crystal  case  functional  remark  result
amorphous HfO2 surface bearing 6.7 OH groups per nm²  HfCl4 adsorbed on a full inhibitor layer of butyltrihydroxysilane (bound by Si(nBu)(OH)3 + OH* → SiC4H11O3* + H2O; 4.2 per nm²), slab cell with a surface area of 1.19 nm²  r2SCAN+rVV10  not checked against measurements; includes a rearrangement of the surface; one patch of a glass that a learned potential made; the reference layer relaxed to a lower form  adsorption energy for molecular (undissociated) adsorption, negative if favorable -0.57 eV
a-Si2N2O with NH2, OH and NH surface densities of 1.7, 3.4 and 3.4 nm⁻²  reaction N-H* + Hf(NMe2)4 → N-Hf(NMe2)3* + HNMe2 (Hf(NMe2)4 = tetrakis(dimethylamido)hafnium) at a full inhibitor layer of (dimethylamino)trimethylsilane (bound by SiMe3(NMe2) + H* → SiC3H9* + C2H7N; 2.5 per nm²), less one molecule per cell,, slab cell with a surface area of 1.18 nm²  rev-vdW-DF2//r2SCAN+rVV10  not checked against measurements; its edge-sharing tetrahedra may be unusually reactive; one patch of a glass that a learned potential made; the slab has a lower form  transition-state energy relative to the separated reactants 0.69 eV; activation barrier from the adsorbed state 1.44 eV; shift of the transition-state energy by the inhibitor, inhibited less uninhibited surface, each at its best site 1.54 eV; energy of the adsorbed products relative to the separated reactants 0.18 eV; reaction energy from the separated reactants to the separated products -0.15 eV
(OH + H)/Si(100)-(2×1) (1 OH and 1 H per dimer, all OH on the same side of the row)  reaction O-H* + MoCl5 → O-MoCl4* + HCl, 1.18 nm² supercell, gas pressure 10 Pa  transition-state theory on optB88-vdW//r2SCAN+rVV10  r2SCAN+rVV10 missed its lab check on sticking probabilities; a lower, reacted state exists; includes a surface proton's move; other bonds change too  log10(r_net / s⁻¹) per site at 150 °C, competing reactions neglected 4.2; log10(r_net / s⁻¹) per site at 250 °C, competing reactions neglected 4.1; log10(r_net / s⁻¹) per site at 350 °C, competing reactions neglected 4.1; log10(r_net / s⁻¹) per site at 450 °C, competing reactions neglected 4.1
clean cobalt (0001) surface  H2 adsorbed on a full inhibitor layer of ethanol (bound by EtOH → C2H5O* + ½ H2; 5.4 per nm²), slab cell with a surface area of 1.47 nm²  rev-vdW-DF2//r2SCAN+rVV10  r2SCAN+rVV10 missed its lab check on layers' densities and losses; a bond of the adsorbed molecule is much longer than in the gas  adsorption energy for molecular (undissociated) adsorption, negative if favorable 0.01 eV
amorphous Al2O3 surface bearing 7.2 OH groups per nm²  reaction Mo(CO)6 → Mo(CO)5* + CO at a full inhibitor layer of trimethoxy(phenyl)silane (bound by SiPh(OMe)3 + H* → SiC8H11O2* + CH4O; 1.8 per nm²), 1.11 nm² supercell, gas pressure 10 Pa  transition-state theory on ωB97M-V//r2SCAN+rVV10  not checked against measurements; one patch of a glass that a learned potential made; the slab has a lower form; with estimated vibrations  log10(r_net / s⁻¹) per site at 150 °C, competing reactions neglected -13.7; log10(r_net / s⁻¹) per site at 250 °C, competing reactions neglected -11.0; log10(r_net / s⁻¹) per site at 350 °C, competing reactions neglected -9.2
clean (100)-oriented TiN surface  reaction [C5H7O2]* + HfCl4 → Cl* + [C5H7O2]HfCl3* at a full inhibitor layer of acetylacetone (enol) (bound by Hacac → C5H7O2* + ½ H2; 3.4 per nm²), less one molecule per cell,, 1.78 nm² supercell, gas pressure 10 Pa  transition-state theory on rev-vdW-DF2//r2SCAN+rVV10  not checked against measurements; from a constrained structure, not a true saddle; the top may be a constrained point on the way into the layer; with estimated vibrations  log10 of the forward rate constant from the adsorbed state (s⁻¹) at 250 °C 12.3
bare Mo(110)  reaction MoCl5 → MoCl4* + Cl* at a full inhibitor layer of phenylphosphonic acid (bound by PhPO3H2 → PC6H6O3* + ½ H2; 2.0 per nm²), 1.54 nm² cell  r2SCAN+rVV10  not checked against measurements; from a constrained structure, not a true saddle; the adsorbed precursor is ionized, so this holds only at about one per cell; the inhibitors move aside, over an unknown barrier  activation barrier from the adsorbed state 1.27 eV
clean ruthenium (0001) surface  reaction [C8H17S]* + HfCl4 → Cl* + [C8H17S]HfCl3 at a full inhibitor layer of 1-octanethiol (bound by OctSH → C8H17S* + ½ H2; 5.7 per nm²), less one molecule per cell,, slab cell with a surface area of 1.57 nm²  rev-vdW-DF2//r2SCAN+rVV10  not checked against measurements; from a constrained structure, not a true saddle; the products lie above the transition state; the reference layer relaxed to a lower form; the top may be a constrained point on the way into the layer  transition-state energy relative to the separated reactants 0.80 eV
Si0.5Ge0.5(100)-p(2×2) (bare surface, buckled dimers)  reaction Si3H8 → SiH2(SiH3)* + SiH3*, 1.22 nm² supercell, gas pressure 10 Pa  transition-state theory on r2SCAN+rVV10  this method missed its lab check on sticking probabilities; a higher saddle may lie on the way; a lower path may exist; an unconfirmed saddle; one random arrangement of the alloy; with estimated vibrations  lg(A/s⁻¹) for the forward reaction of the adsorbed reactant, T = 250 °C 11.6; log10 of the forward rate constant from the adsorbed state (s⁻¹) at 250 °C 10.0
clean tungsten (110) surface  reaction HfCl4 → HfCl3* + Cl* at a full inhibitor layer of phenylphosphonic acid (bound by PhPO3H2 → PC6H6O3* + ½ H2; 2.0 per nm²), slab cell with a surface area of 1.48 nm²  r2SCAN+rVV10  not checked against measurements  transition-state energy relative to the separated reactants -0.86 eV; activation barrier from the adsorbed state 0.66 eV; shift of the transition-state energy by the inhibitor, inhibited less uninhibited surface, each at its best site 2.16 eV; energy of the adsorbed products relative to the separated reactants -1.28 eV
bare CoSi2(111) slab with a Si-Co-Si top trilayer  reaction MoCl5 → MoCl4* + Cl* at a full inhibitor layer of aniline (bound by aniline → C6H6N* + H*; 3.6 per nm²), 1.10 nm² supercell, gas pressure 10 Pa  transition-state theory on rev-vdW-DF2//r2SCAN+rVV10  not checked against measurements; an unconfirmed saddle; the adsorbed precursor is ionized, so this holds only at about one per cell; the product can fall back, so it assumes a further step that takes 1 s; with estimated vibrations  log10(r_net / s⁻¹) per site at 250 °C, competing reactions neglected -1.0; log10(r_net / s⁻¹) per site at 400 °C, competing reactions neglected -4.0; log10(r_net / s⁻¹) per site at 550 °C, competing reactions neglected -5.9
clean iridium (111) surface  reaction Ru(EtCp)2 → C14H17Ru* + H* (by C-H scission; Ru(EtCp)2 = bis(ethylcyclopentadienyl)ruthenium), 1.02 nm² supercell, gas pressure 10 Pa  transition-state theory on optB88-vdW//r2SCAN+rVV10  r2SCAN+rVV10 missed its lab check on sticking probabilities; a higher saddle may lie on the way; assumes that the H is carried off; crowded by its periodic images; the adsorbed molecule has a nearly broken bond; with estimated vibrations  log10(r_net / s⁻¹) per site at 150 °C, competing reactions neglected 2.7; log10(r_net / s⁻¹) per site at 250 °C, competing reactions neglected 4.0; log10(r_net / s⁻¹) per site at 350 °C, competing reactions neglected 4.1; log10(r_net / s⁻¹) per site at 450 °C, competing reactions neglected 4.1
amorphous SiO2 with 4.1 OH per nm²  reaction O-H* + MoO2Cl2 → O-MoO2Cl* + HCl at a full inhibitor layer of phenylphosphonic acid (bound by PhPO3H2 + OH* → PC6H6O3* + H2O; 3.4 per nm²), less one molecule per cell,, 1.45 nm² cell, gas at 10 Pa  transition-state theory on rev-vdW-DF2//r2SCAN+rVV10  not checked against measurements; one patch of a glass that a learned potential made; the slab has a lower form; with estimated vibrations  log10 of the forward rate constant from the adsorbed state (s⁻¹) at 400 °C 2.3
amorphous Ta2O5 surface bearing 4.7 OH groups per nm²  reaction O-H* + MoCp2H2 → O-MoH2(C5H5)* + CpH (MoCp2H2 = bis(cyclopentadienyl)dihydridomolybdenum), 1.27 nm² supercell, gas pressure 10 Pa  transition-state theory on rev-vdW-DF2//r2SCAN+rVV10  this method missed its lab check on sticking probabilities; one patch of a glass that a learned potential made; the slab has a lower form; with estimated vibrations  log10 of the forward rate constant from the adsorbed state (s⁻¹) at 250 °C -4.4
clean platinum (111) surface  reaction Ru(EtCp)(NC4H4) → Ru(NC4H4)* + EtCp* (Ru(EtCp)(NC4H4) = (ethylcyclopentadienyl)(pyrrolyl)ruthenium), slab cell with a surface area of 1.07 nm²  RPBE//r2SCAN+rVV10  r2SCAN+rVV10 missed its lab check on barriers; crowded by its periodic images; its electronic state is in doubt  transition-state energy relative to the separated reactants 1.40 eV; largest barrier from a minimum on the path itself 0.64 eV
β-Si3N4(0001) with 6.0 OH and 6.0 NH per nm², carrying the product of Mo(cht)(CO)3 → Mo(cht)(CO)2* + CO  reaction Mo(cht)(CO)2* + H2 → Mo(cht)(CO)2(H2) (which leaves the surface), 1.50 nm² cell  HSE06-D3(BJ)//r2SCAN+rVV10  not checked against measurements; the precursor's own reaction is doubtful; the slab has a lower form  activation barrier from the adsorbed state 0.65 eV; transition-state energy relative to the separated reactants 0.56 eV; energy of the adsorbed products relative to the separated reactants 0.04 eV; reaction energy from the separated reactants to the separated products 0.74 eV; E_des of the gaseous product 0.70 eV